Computed values

## the gas-phase dissociation CF3SO3H⁻ (in loosely held pieces) → CF3SO2 + OH⁻, parent molecule: trifluoromethanesulfonic acid
ωB97M-V//ωB97X-D3(BJ) results
remark: not checked against measurements
dissociation energy at 0 K: 3.71 eV